formula; case; theory; remark; shortest Al–O bond length [Å]; Al-O bond length (max) [Å]; r(Al_surf–F_ads) [Å]
bare alpha-Al2O3 (0001); "surface Al atom (bonded to 3 O, and to F of the adsorbate; 0.2 Å above the adsorbate-free surface's top heavy atom) beside reacted SiMe3F (split into C2H6FSi (on Al and O) and CH3 (on Al)), surface coverage 0.73 nm⁻²"; r²SCAN+rVV10; other products may be lower; 1.70; 1.72; 1.84